formula  space group  system  theory  remark  result
alpha-aluminum oxide  -  (Zn_Al + Zn_Al) complex, charge +1, spin 3/2, about C1 symmetry, nucleus: Al with 6 O at 1.83 to 1.98 Å, 1.95 Å from the atom with the most spin  r2SCAN on HSE06 geometries  the ground state is unsure  quadrupole coupling eQVzz/h of ²⁷Al 2.87 MHz; net spin on the atom (in its Voronoi cell) -0.009 electrons
2H-aluminum nitride  -  Ir_Al center, charge -2, spin 1, about C3v symmetry, nucleus: Al with 4 N at 1.87 to 1.90 Å, 5.16 Å from the atom with the most spin, mean of 6 alike  HSE06  -  quadrupole coupling eQVzz/h of ²⁷Al 2.23 MHz; field-gradient asymmetry η 0.74; net spin on the atom (in its Voronoi cell) 0.001 electrons; net p spin on the atom (in its PAW sphere) 0.001 electrons
hexagonal lanthana  #164  (Al_La + Sr_La) complex, charge 0, spin 1/2, about C1 symmetry, nucleus: Al with 4 O at 1.79 to 1.81 Å, part of the defect, 3.36 Å from the atom with the most spin  HSE06  a lower, rearranged state exists  quadrupole coupling eQVzz/h of ²⁷Al 6.36 MHz; field-gradient asymmetry η 0.28; net spin on the atom (in its Voronoi cell) -0.003 electrons; net s spin on the atom (in its PAW sphere) -0.001 electrons; net p spin on the atom (in its PAW sphere) -0.001 electrons
disilicon dinitride oxide  #36  (Al_Si + N_O) complex, charge 0, spin 1, about C1 symmetry, nucleus: Al with 4 N at 1.78 to 1.88 Å, part of the defect, 1.88 Å from the atom with the most spin  r2SCAN on HSE06 geometries  -  quadrupole coupling eQVzz/h of ²⁷Al 10.3 MHz; net spin on the atom (in its Voronoi cell) -0.010 electrons
monoclinic hafnia  #14  (Al_Hf + In_Hf) complex, charge -1, spin 1/2, about C1 symmetry, nucleus: Al with 6 O at 1.84 to 2.18 Å, part of the defect, 1.87 Å from the atom with the most spin  HSE06  this charge is never the stable one  quadrupole coupling eQVzz/h of ²⁷Al -4.36 MHz; field-gradient asymmetry η 0.27; net spin on the atom (in its Voronoi cell) -0.005 electrons; net s spin on the atom (in its PAW sphere) -0.002 electrons; net p spin on the atom (in its PAW sphere) -0.003 electrons; net d spin on the atom (in its PAW sphere) -0.001 electrons
hafnium silicate  #141  (Al_Si + F_O) complex, charge +1, spin 1/2, about C1 symmetry, nucleus: Al with 3 O at 1.68 to 1.79 Å and 1 F at 1.73 Å, part of the defect, 1.79 Å from the atom with the most spin  PBEsol on HSE06 geometries  -  quadrupole coupling eQVzz/h of ²⁷Al -18.8 MHz; net spin on the atom (in its Voronoi cell) -0.002 electrons